Computed values

aqueous cleavage of the Si-H bond of Si(BH3⁻)(SiH3)(OH)-H (a cluster model of silicon with boron) by HF2⁻, microsolvated by 3 additional H2O, c(etchant) = 1 mol/L, direct path without an adduct by LC-ωPBE-D3(BJ)/SMD//B3LYP-D4 (remark: this method missed its lab check; continuum solvation is poor at so high a charge) → Gibbs energy barrier at 25 °C (largest rise from the reactants or any minimum reached first) 102.6 kJ/mol, log10 of the Eyring rate per bond in s⁻¹ (25 °C, 1 mol/L of etchant) -5.2
Si-N cleavage reaction in silicon nitride wet etching by aqueous HF₂⁻ (model cluster SiF₃-NHSiH₃), no further explicit waters, etchant at 1 mol/L, associative path by DLPNO-CCSD(T)/CBS//B3LYP-D4 plus ωB97M-V/SMD solvation (remark: this method missed its lab check; with so few waters the separated reactants lie too high, so the etchant seems too reactive; ωB97M-V's Si-N barriers are far below those from measured etch rates) → Gibbs energy barrier at 25 °C (largest rise from the reactants or any minimum reached first) 45.7 kJ/mol, log10 of the Eyring rate per bond in s⁻¹ (25 °C, 1 mol/L of etchant) 4.8
Si-N cleavage reaction in the SiN_x wet etch by aqueous H₃PO₄ (model cluster Si(NHSiH₃)₂(NH₂)-NH₂), extra explicit waters: 3, etchant: 1 M, mechanism: associative by ωB97M-V/C-PCM//B3LYP-D4 (remark: this method missed its lab check; ωB97M-V's Si-N barriers are far below those from measured etch rates) → Gibbs energy barrier at 25 °C (largest rise from the reactants or any minimum reached first) 25.4 kJ/mol, log10 of the Eyring rate per bond in s⁻¹ (25 °C, 1 mol/L of etchant) 8.3
aqueous cleavage of the Si-H bond of Si-H at a corner of a ten-atom cage cut from silicon and capped with H, as on a (111) face (a cluster model of silicon) by F⁻, extra explicit waters: 3, etchant: 1 M, mechanism: associative by LC-ωPBE-D3(BJ)/SMD//B3LYP-D4 (remark: this method missed its lab check) → Gibbs energy barrier at 25 °C (largest rise from the reactants or any minimum reached first) 147.8 kJ/mol, log10 of the Eyring rate per bond in s⁻¹ (25 °C, 1 mol/L of etchant) -13.1
Si–O bond cleavage by HF in the low-k organosilicate cluster model Si(CH₃)₃-OSiH₃ in aqueous solution, extra explicit waters: 3, etchant: 1 M, mechanism: associative by r²SCAN-D4/SMD//B3LYP-D4 (remark: this method missed its lab check) → Gibbs energy barrier at 25 °C (largest rise from the reactants or any minimum reached first) 102.2 kJ/mol, log10 of the Eyring rate per bond in s⁻¹ (25 °C, 1 mol/L of etchant) -5.1
aqueous-phase scission of the silicon–oxygen bond in Si(OH)F₂-OSiH₃ (a molecular model for SiO₂) by the HF₂⁻ ion, plus 3 explicit H2O, etchant conc. 1 M, proceeding associatively on a path other than the lowest found by PBE0-D3(BJ)/SMD//B3LYP-D4 (remark: this method missed its lab check) → Gibbs energy barrier at 25 °C (largest rise from the reactants or any minimum reached first) 38.4 kJ/mol
the aqueous cleavage of the Si-Cl bond of Si(OSiH3)(OH)2-Cl (a cluster model of SiO2 with leftover Cl) by water (helped by HF), 3 further explicit waters, etchant at 1 mol/L, an alternative to the lowest path found, direct path with no adduct by r²SCAN-D4/SMD//B3LYP-D4 (remark: this method missed its lab check) → Gibbs energy barrier at 25 °C (largest rise from the reactants or any minimum reached first) 50.3 kJ/mol
the aqueous cleavage of the Si-N bond of Si(NH2)2(OH)-NHSiH3 (a cluster model of silicon nitride) by HF with H3PO4, 3 further explicit waters, etchant at 1 mol/L, its parts already together, associative path by LC-ωPBE-D3(BJ)/SMD//B3LYP-D4 (remark: this method missed its lab check; the vibrations don't confirm a saddle; probably overstates the barrier, as another protonated group would leave first; ωB97M-V's Si-N barriers are far below those from measured etch rates) → Gibbs energy barrier at 25 °C (largest rise from the reactants or any minimum reached first, even off the path) 74.7 kJ/mol, log10 of the Eyring rate per bond in s⁻¹ (25 °C, 1 mol/L of preassociated etchant) -0.3
oxidation of the Si–Ge linkage in the SiGe model compound Si(GeH₃)₃–GeH₃ with AcOOH in H2O, 3 extra explicit waters, c(etchant) = 1 mol/L, oxidation in one step by ωB97M-V/C-PCM//B3LYP-D4 (remark: this method missed its lab check; ωB97M-V's barriers for Ge and SiGe are far above those from measured etch rates) → Gibbs energy barrier at 25 °C (largest rise from the reactants or any minimum reached first) 138.7 kJ/mol, log10 of the Eyring rate per bond in s⁻¹ (25 °C, 1 mol/L of etchant) -11.5
splitting of SiH(GeH₃)(SiH₃)-SiH₃ (a cluster standing in for SiGe) at its Si-Si bond by HF in water, extra explicit waters: 3, etchant: 1 M, mechanism: associative by LC-ωPBE-D3(BJ)/SMD//B3LYP-D4 (remark: this method missed its lab check) → Gibbs energy barrier at 25 °C (largest rise from the reactants or any minimum reached first) 134.1 kJ/mol, log10 of the Eyring rate per bond in s⁻¹ (25 °C, 1 mol/L of etchant) -10.7
aqueous cleavage of the Si-B bond of SiH2(OH)-BH3⁻ (a cluster model of boron-doped silicon) by water, +3 explicit H2O, pure H2O, direct, no adduct, not the lowest path found by LC-ωPBE-D3(BJ)/SMD//B3LYP-D4 (remark: this method missed its lab check) → Gibbs energy barrier at 25 °C (largest rise from the reactants or any minimum reached first) 138.8 kJ/mol
reaction in which aqueous acid, as H₃O⁺, hydrolyzes the Ge–N bond of a Ge(OH)₃-NHGe(OH)₃ cluster mimicking an oxidized germanium nitride surface, extra explicit waters: 3, etchant: 1 M, mechanism: associative by LC-ωPBE-D3(BJ)/SMD//B3LYP-D4 (remark: this method missed its lab check; a lower path may exist) → Gibbs energy barrier at 25 °C (largest rise from the reactants or any minimum reached first) 45.4 kJ/mol, log10 of the Eyring rate per bond in s⁻¹ (25 °C, 1 mol/L of etchant) 4.8
cleavage of the Ge–Ge bond in GeH₂(OH)-GeH₃ (Ge cluster model) by HF in aqueous solution, extra explicit waters: 3, etchant: 1 M, mechanism: associative by PBE0-D3(BJ)/SMD//B3LYP-D4 (remark: this method missed its lab check; ωB97M-V's barriers for Ge and SiGe are far above those from measured etch rates) → Gibbs energy barrier at 25 °C (largest rise from the reactants or any minimum reached first) 139.5 kJ/mol, log10 of the Eyring rate per bond in s⁻¹ (25 °C, 1 mol/L of etchant) -11.7
the aqueous cleavage of the Si-C bond of Si(OH)3-CH2NH2 (a cluster model of a low-k film, as made or after a plasma) by acid hydrolysis with H3O⁺, 3 further explicit waters, etchant at 1 mol/L, an alternative to the lowest path found, associative path by ωB97M-V/SMD//B3LYP-D4 (remark: this method missed its lab check) → Gibbs energy barrier at 25 °C (largest rise from the reactants or any minimum reached first) 162.1 kJ/mol
aqueous cleavage of the Si-O bond of Si(OH)2F-OSi(OH)3 (a cluster model of SiO2) by water (helped by NH4⁺), extra explicit waters: 3, etchant: 1 M, mechanism: associative by PBE0-D3(BJ)/SMD//B3LYP-D4 (remark: this method missed its lab check) → Gibbs energy barrier at 25 °C (largest rise from the reactants or any minimum reached first) 55.5 kJ/mol, log10 of the Eyring rate per bond in s⁻¹ (25 °C, 1 mol/L of etchant) 3.1
cleavage of the V–O bond by H₃PO₄ in water for the VO(OH)₂-OVO(OH)₂ cluster model of V₂O₅, 3 additional explicit water molecules, 1 M etchant, alternative to the lowest pathway found, incoming group binds to the metal first by PBE0-D3(BJ)/SMD//B3LYP-D4 (remark: this method missed its lab check; the metal has fewer neighbors than in many solids, so may react far more easily than its film; the metal may hold too few waters; ωB97M-V's barriers on metals are below measured ones; forms with a further bridge, which can be much lower, were left out) → Gibbs energy barrier at 25 °C (largest rise from the reactants or any minimum reached first) 59.0 kJ/mol